Calculated properties

With r2SCAN+rVV10, we obtain for Rb2ZrO3 [P-62m] a calculated bandgap of 4.10 eV.
Calculations on Th2IrGe4 [Amm2] with r2SCAN yield a heat of formation of -0.73 eV per atom.